Crystal	Space group	System	Method	Remark	Result
BaNi₃	No. 166	-2% uniaxial strain along [0001]	DFT-PBEsol	-	N(E) within ~0.2 eV of EF 0.902 states/eV per atom; mean Fermi speed 2.763 10⁵ m/s; strain energy Es 2.984 meV/atom; σ_uniaxial (tensile > 0) -2.602 GPa
In₃NAs₂	No. 156	+1% biaxial strain in the (10-10) plane	PET-MAD-S 1.6 (machine-learned potential)	without LO-TO splitting	highest optical phonon frequency at Γ 499 cm^-1
PtTe₂	No. 164	+0.75% shear strain between [1-100] and [11-20]	HSEsol	without LO-TO splitting	highest optical phonon frequency at Γ 182 cm^-1
Na₂GeN₂	No. 139	+1.5% biaxial strain in the (100) plane	DFT-HSE06	without LO-TO splitting	highest optical phonon frequency at Γ 981 cm^-1
ZrV₂S₂Se₄	No. 12	-	rVV10	-	computed energy gap 0.0 eV
LaCoGa₃	No. 107	-	MS1	-	N(E) within ~0.2 eV of EF 0.763 states/eV per atom
CaAu₂Al	No. 166	-	DFT-r2SCAN	-	basal-plane ρe-ph at 300 K 8.495 uOhm cm; phonon-limited resistivity along the c axis at 300 K 39.01 uOhm cm; electron-phonon coupling constant λ 0.488; electron MFP at 300 K 9.541 nm
Li₂PtSb	No. 216	-	LDA (VWN)	-	N(E) within ~0.2 eV of EF 0.302 states/eV per atom; mean Fermi speed 8.273 10⁵ m/s